DFT results

Crystal, System, Method, Remark, Initial-state Ga 1s binding energy relative to the average for gallium in the defect-free film [eV], Initial-state Ga 1s core-level binding energy shift relative to the same atom in the defect-free structure [eV]
Ga₂O₃ in the amorphous state, "Ga atom (bonded to 4 O; to 5 O without the defect; 2.14 Å from the defect) at an O vacancy (charge +2; the missing O was bonded to 3 Ga; nearest metals Ga at 2.1 Å, Ga at 2.1 Å, Ga at 2.2 Å, Ga at 3.1 Å and Ga at 3.1 Å)", r2SCAN meta-GGA, "not checked against measurements; a learned potential made the glass; without the cell's charged background, about 0.2 eV higher per unit of positive charge; with the core hole its sign may differ", 0.19, 0.82
amorphous oxide of Ga and Zn in the atomic ratio 5:1, "Ga atom (bonded to 5 O; 3.57 Å from the defect) at an O vacancy (charge +2; the missing O was bonded to 3 Ga; nearest metals Ga at 1.8 Å, Ga at 1.9 Å, Ga at 2.6 Å, Ga at 3.2 Å and Ga at 3.3 Å)", r2SCAN meta-GGA, "not checked against measurements; a learned potential made the glass; includes a lasting rearrangement of the glass; without the cell's charged background, about 0.2 eV higher per unit of positive charge; with the core hole its sign may differ", -0.03, 0.20